First-principles data

HISS run on Ga on Hf's site near the interface of amorphous HfO2 on amorphous InGaZn4O7, 6.0 Å into the amorphous HfO2 from interface 2, at a site bonded to 6 O (remark: one site in one model; a metastable level in HSE06; involves a charge at which the stack's own anions bond to each other; a charge may be bound only by the small cell; the same calculation in HSE06 missed its lab check) finished: E(+1/0) − E_V, with E_V of amorphous InGaZn₄O₇ = 2.70 eV
r2SCAN meta-GGA run on extra N atom at an interstitial site near the amorphous Al₂O₃/amorphous InGaZn₄O₇ interface, interface 1, 1.7 Å into a-InGaZn₄O₇, charge +3: bonded to 1 Al + 2 O, charge -1: bonded to 1 O + 3 Zn (remark: one site in one model; a metastable level in HSE06; the glass itself may hold the carrier; its depth differs with its charge; the same calculation in HSE06 missed its lab check) finished: E(+1/0) − E_V, with E_V of amorphous InGaZn₄O₇ = 1.24 eV